PbSi3Ge4 [R3m] (-0.75% (0001) biaxial strain) was studied in v2-sregTM, where its density of states within about 0.2 eV of the Fermi energy equals 0.144 states/eV per atom.

AuInSTe [Cc] was studied in r2SCAN+SOC, where its ΔE_f equals -0.39 eV/atom.

HgZn4SSe4 [I-4m2] was studied in DFT (LDA), where its conduction-band effective mass equals 0.05 mₑ.

MnIrTe [F-43m] was studied in optB88-vdW, where its V/N equals 20.2 Å^3/atom.

Ca3PBr3 [Pm-3m] (under uniaxial strain of -0.5% in the [001] direction) was studied in DFT-r2SCAN, where its V/N equals 28.7 Å^3/atom.

B2PAs [Pmc21] (under biaxial strain of +2.4% in the (001) plane, other dimensions fixed) was studied in GFN1-xTB (tight binding), where its strain energy E_s equals 17.97 meV per atom and its mean in-plane stress σ_∥ (positive = tensile) equals 9.037 GPa.

BaRu2GeAs [I4mm] was studied in PET-OMat-S (machine-learned potential), where its lowest zone-center optical phonon frequency (negative if imaginary) equals 83.54 cm⁻¹.

ReRhCoSi [F-43m] (in the unit cell of MnRhCoSi) was studied in DFT-r2SCAN, where its total magnetic moment per atom equals 1.03 μB/atom.

Ga4SiO8 [C2/m] (+1.5% biaxial strain in the (001) plane) was studied in DFT-PBEsol, where its V/N equals 10.7 Å^3/atom.

Within DFT-r2SCAN, Ba4SbTe2I [I4/mmm] is found to have a hole eff. mass (directional harmonic avg.) of 0.441 mₑ.

Within HSE03, In2Ga2N3As [Pmm2] (+2.4% biaxial strain in the (010) plane) is found to have a density of states within about 0.2 eV of the Fermi energy of 0.085 states/eV per atom, a strain energy E_s of 12.86 meV per atom and a mean in-plane stress σ_∥ (positive = tensile) of 5.307 GPa.

Within LAK, AlSiP [R3m] (+0.75% biaxial strain in the (11-20) plane) is found to have a computed E_g (direct) of 2.620 eV.

Sr2Ag2SeTeF2 [P4mm] was studied in PET-MAD-S 1.6 (machine-learned potential), where its ΔE_f equals -2.23 eV/atom.

Within DFT-HSE06, SrCoO2 [P3121] is found to have a computed bandgap of 2.25 eV.

Cd3HgS2Se2 [R3m] (+2% biaxial strain in the (10-10) plane) was studied in DFT-r2SCAN, where its strain energy E_s equals 4.928 meV per atom and its mean in-plane stress σ_∥ (positive = tensile) equals 1.449 GPa.

Within DFT (LDA), Nb2MoCN2 [Amm2] is found to have a V/N of 10.4 Å^3/atom.